Computed values

| Crystal | Symmetry | System | Method | Result |
|---|---|---|---|---|
| CdBe4Te5 | I-4 | - | r²SCAN | ΔH_f -0.5 eV atom⁻¹ |
| cesium thorate | Cmcm | - | r2SCAN+rVV10 | average volume per atom 25 Å^3/atom |
| Ca3Hf2O7 | Cmc21 | - | HSEsol | net magnetic moment μ 0.0 Bohr magnetons per atom |
| Mo4Ge3Si5 | P4/nmm | compare: mixture | LDA | calculated LDA band gap 0.00 eV |